First-principles data

Formula & Space group & Case & Theory & Remark & Result \\
\hline
the reaction CNH2* → NH2* + C* on Al-terminated Ni2Al3(10-11) & - & - & r2SCAN+rVV10//rev-vdW-DF2 & not checked against measurements & ΔE$_{rxn}$ (species adsorbed separately) -1.71 eV \\
decomposition of CH$_3$CH* into CH$_3$C* and H* over Si/Ti-terminated TiSi$_2$(131) in the C54 phase (lattice constants ordered a < b < c) & - & - & r2SCAN+rVV10//rev-vdW-DF2 & not checked against measurements & ΔE$_{rxn}$ (species adsorbed separately) 0.36 eV \\
ordered AlSb$_{0.125}$As$_{0.875}$ & F$\bar{4}$3m & Mo at an interstitial site (Mo$_{\mathrm{i}}$), ordered alloy & DD-RSH-CAM & - & r$_{min}$(Mo–Al), charge state q = +2 2.63 Å; r$_{min}$(Mo–Al), charge state q = +1 2.57 Å; r$_{min}$(Mo–Al), charge state q = 0 2.56 Å \\
gas-phase dissociative ionization e⁻ + SbCl3(NHMe2) → SbCl2(NHMe2)⁺ + Cl + 2 e⁻ & - & - & PBE0-D3(BJ)//ωB97X-D3(BJ) & not checked against measurements & thermochemical threshold E$_{th}$(0 K) 9.59 eV \\
wurtzite GaN (0001) film sandwiched between short-circuited MoO$_2$-terminated SrMoO$_3$(001) electrodes & - & 8 cation planes thick, cubic perovskite SrMoO3 strained to fit the film, abrupt single-domain model, planes counted from the interface that the polarization points away from & r2SCAN+rVV10 & not checked against measurements & DOS at the Fermi level in cation layer 7 0.0066 per eV per cation; DOS at the Fermi level in cation layer 8 0.037 per eV per cation \\
amorphous InGaO_x (In/Ga = 1/2) & - & O atom (bonded to 1 In and 2 Ga at 1.88 to 2.06 Å), non-defective cell, melt-quench realization 8 & r2SCAN with semicore states & such values missed their lab check; a learned potential made the glass & C_Q(¹⁷O) 5.73 MHz \\
decomposition of adsorbed Si$_3$H$_8$ to adsorbed SiH$_3$SiH$_2$ and SiH$_3$ over Co/Si-terminated CoSi(100) with 13.7 preadsorbed silicon atoms per square nanometer & - & slab area 1.17 × 10⁻¹⁴ cm² per cell & harmonic transition-state theory on RPBE//rev-vdW-DF2 & - & log10 of the reverse reaction rate per site in s⁻¹ at unit coverages and 300 °C -11.9; log10 of the fraction of gas-phase collisions with the surface that lead to reaction at 300 °C -18.0 \\
pristine GaN(10$\bar{1}$0) & - & ordered monolayer of the thiol C2H6S (R-SH → RS* + H*, R = ethyl, H* on a surface anion), areal density 4.06 nm⁻², 2-molecule supercell & rev-vdW-DF2 & this kind of calculation missed its lab check; such changes were mostly too negative & coating-induced vacuum level shift without band bending -0.91 eV \\
amorphous GaZnO_x (Ga/Zn = 5/1) & - & Ga atom (bonded to 4 O at 1.81 to 1.88 Å) (the 2nd highest in coupling of 3 such), non-defective cell, melt-quench realization 5 & LAK on r2SCAN geometries & such values missed their lab check; a learned potential made the glass & nuclear quadrupole coupling constant C_Q of ⁷¹Ga 16.8 MHz \\
bare tetragonal SrTiO3(001), TiO2-ended & - & ordered monolayer of the thiol C6H6S (R-SH → RS* + H*, R = phenyl, H* on a surface anion), areal density 4.95 nm⁻², 3-molecule supercell & rev-vdW-DF2 & not every molecule is bonded to the surface; protons moved, so the layer isn't quite the equation's product & mean molecule–substrate bond count 1 per molecule; average S–Ti bond length (molecule–surface) 2.40 Å; distance from the adsorbed molecule's C to the surface Ti it is bonded to 2.81 Å \\
reaction [Hg(H$_2$O)$_6$]²⁺ + C$_5$H$_7$O$_2$⁻ ⇌ [Hg(C$_5$H$_7$O$_2$)(H$_2$O)$_3$]⁺ + 3 H$_2$O in aqueous solution & - & ligand, in any protonation state: acetylacetonate & DLPNO-CCSD(T)/CBS//B3LYP-D4 plus ωB97M-V/SMD solvation with no outer waters & the same calculation in ωB97M-V/SMD missed its lab check; the method's mean absolute error on like measurements is 9.5 log units & decadic logarithm of the complexation constant at 25 °C 26.8 \\
antipolar orthorhombic (Pbca) Hf0.5Zr0.5O2 with La on 6.25% of the cation sites and P on 6.25% of the cation sites & - & stress-free, one quasi-random Hf14Zr14La2P2O64 cell & r2SCAN+rVV10 & not checked against measurements & smallest of the three pseudocubic lattice parameters 5.115 Å; intermediate pseudocubic lattice constant 5.115 Å; largest pseudocubic lattice parameter 5.252 Å \\
a shorted capacitor of polar (Pca21) Hf0.5Zr0.5O2 (111) between Ir(111) electrodes & - & 6 cation planes thick, ordered alloy, fcc Ir strained to fit the film, abrupt single-domain model, polarization counted from cubic fluorite, with 1 O added for each outermost cation at its top interface, polarized toward the top interface & LDA on r2SCAN+rVV10 geometries & the same calculation in HSE06 missed its lab check & Schottky barrier for electrons Φ$_{Bn}$ (P away from the contact) 1.85 eV; electron injection barrier at the electrode to which the polarization points 2.68 eV; E$_F$ − E$_V$ at the interface that the polarisation points away from 2.12 eV; depth of the valence-band maximum below the electrode Fermi level (P toward the interface) 1.29 eV \\
reaction Hf(N(CH3)2)(NH2)(Cp)* → Hf(NH2)(Cp)* + N(CH3)2* on Hf/N-terminated HfN(100) & - & - & harmonic transition-state theory on optB88-vdW//rev-vdW-DF2 & the same calculation in rev-vdW-DF2 missed its lab check on barriers & log10 of the forward rate coefficient in s⁻¹ at 200 °C 2.0; log10 of the forward rate coefficient in s⁻¹ at 300 °C 3.9; log10 of the forward rate coefficient in s⁻¹ at 400 °C 5.3; log10 of the reverse reaction rate per site in s⁻¹ at unit coverages and 300 °C 5.4 \\
surface-chlorinated monoclinic HfO$_2$($\bar{1}$11) (Cl coverage: 9.2 atoms/nm²) & - & ligand transfer Cl* + Zn(CH3)2 → CH3* + ZnCl(CH3), which hands CH3 to a top Hf atom (originally bonded to 4 O and 3 Cl), periodic surface cell, 1.31 nm² in area & r2SCAN+rVV10 & a far lower form of the product probably exists; includes the strain of a crowded layer; the product has a lower form & ΔZPE of reaction (separated reactants → separated products) 0.05 eV \\
magnesium segregated at the Ru(0001)∥N-terminated WC-type TaN(0001) coincidence interface & - & 1 solute per 1.01 nm², 16:13 surface unit cell match, twist angle 13.9°, TaN strain 2.2% and 2.2% & DFT-PBEsol & the same calculation in r2SCAN missed its lab check; an idealized interface, with no sites tried inside the TaN; the fracture surfaces are metastable & Δ(2γ_int) per solute atom in the Rice-Wang model, solute on the Ru fracture surface (negative = embrittling) 0.46 eV \\